First-principles data

formula	case	method	remark	XPS chemical shift of Al 2p3/2 from the substrate component [eV]	initial-state term of ΔEB(Al 2p3/2) relative to the substrate line [eV]	final-state contribution to the Al 2p3/2 core-level shift relative to the substrate peak [eV]
bare AlN(10-10)	surface Al atom (bonded to H and 3 N; 0.1 Å above the adsorbate-free surface's top heavy atom; one of 2 alike) beside reacted Si2H6 (split into H4Si2 (on N) and 2 × H (on Al)), coverage 1.08 per nm²	r2SCAN ΔSCF on r2SCAN+rVV10 geometries	its lab check passed, but had no case like this; other products may be lower	0.34	0.16	0.18
clean a-Al2O3 slab	surface Al atom (bonded to 4 O; 2.4 Å below the adsorbate-free surface's top heavy atom) beside intact adsorbed AlCl3, at a coverage of 0.90/nm²	r2SCAN ΔSCF on r2SCAN+rVV10 geometries	its lab check passed, but had no case like this; one small patch, and a learned potential made the glass; partly dissociated, with a bond stretched by over 18%; a bond of the surface opens	0.59	0.52	0.07